With DFT-PBEsol, we obtain for Au on the Si site (Au_Si) in zinc silicate-II (1/4 substitution) a total magnetic moment per cell of 0.999 μ_B and a largest on-site spin moment of 0.271 μ_B.

Calculations on Zn substituting for B (site 2 of 2) in BS2 (P21/c) (1 in 8) with PBEsol+D3 yield a total magnetic moment per cell of 0.994 μ_B and a largest on-site spin moment of 0.213 μ_B.

Calculations on Bi on the Pb site (Bi_Pb) in potassium plumbate (No. 36) (1/6 substitution) with DFT-PBEsol (remark: doubtful: the moment doesn't fit the electron count, so bands are partly filled on this k-mesh) yield a total magnetic moment per cell of 0.889 μ_B and a largest on-site spin moment of 0.160 μ_B.

Calculations on Eu on the K site (Eu_K) in KTlCl2 (No. 160) (1/7 substitution) with MGGAC yield a total magnetic moment per cell of 7.941 μ_B and a largest on-site spin moment of 6.614 μ_B.

Calculations on S on the Br site (S_Br) in CsRbBrI (No. 123) (1/8 substitution) with WC yield a total magnetic moment per cell of 1 μ_B and a largest on-site spin moment of 0.843 μ_B.

With rVV10, we obtain for a neutral vacant Cl site (Va_Cl) (site 1 of 3) in HMnCl3 (No. 2) (30-atom simulation cell) (remark: not the ground state) a total magnetic moment per cell of 29 μ_B and a largest on-site spin moment of 4.452 μ_B.

With DFT-PBEsol, we obtain for a neutral In vacancy in KInH (R-3m) (24-atom cell) (remark: doubtful: the moment doesn't fit the electron count, so bands are partly filled on this k-mesh) a total magnetic moment per cell of 0.778 μ_B and a largest on-site spin moment of 0.051 μ_B.

With DFT-PBEsol, we obtain for Cd on the Bi site (Cd_Bi) in Bi2Se3O10 (No. 15) (1/4 substitution) a total magnetic moment per cell of 1 μ_B and a largest on-site spin moment of 0.178 μ_B.